DFT (PBE) gives sellaite (magnesium difluoride) (+0.8% (001) biaxial strain) a lattice constant a of 4.722 Å, a lattice constant c of 3.070 Å, a density of 3.023 g/cm³, a mean distance to the nearest neighbour of 2.019 Å, a shortest distance from Mg to its first shell of neighbours of 2.019 Å and a longest distance from Mg to its first shell of neighbours of 2.027 Å. Experimentally, unstrained MgF2 (tetragonal, P42/mnm) has a = 4.621 Å and a density of 3.177 g/cm³ (single crystal, 298 K).